Task: estimate the GW (G0W0 from LDA) result for CuAu-ordered Ga2AsP in P-4m2.
Answer: calculated minimum direct energy gap 1.636 eV
Measurements on GaP0.5As0.5 (alloy, F-43m) find a smallest direct gap of 2.04 eV (polycrystal, 1e+17 carriers per cm³, 300 K, electroreflectance).